Crystal & Space group & Case & Functional & Remark & Result \\
\hline
vanadium monoxide (VO) & I4/mmm & Fe replacing vanadium ($\mathrm{Fe_{V}}$), 1 in 16 & PBE & doubtful & DOS within ~0.4 eV of E$_F$ 0.546 states/eV per atom; total magnetic moment per cell 1.917 μ_B \\
Mg2Ni3Ga & R-3m & neutral Ga vacancy, 24-atom cell & vdW-DF-cx & - & DOS within ~0.4 eV of E$_F$ 0.674 states/eV per atom \\